Simulation summary

compound & symmetry & case & functional & result \\
\hline
Ga3Al3P5As & P3m1 & -0.5% biaxial strain in the (0001) plane & RPBE & hole mass (harmonic mean over directions) 0.328 m_e; energy relative to the unstrained cell 0.637 meV/atom; mean in-plane stress, positive in tension -0.878 GPa \\
trigonal Ni$_2$RuSi$_6$ & P$\bar{3}$m1 & - & PET-OMat-S (machine-learned potential) & shear modulus (Hill average) 31.47 GPa; Young's modulus (Hill average) 88.33 GPa; elastic constant C11 187.6 GPa; elastic constant C12 130.6 GPa; elastic constant C13 126.1 GPa; elastic constant C33 233.2 GPa \\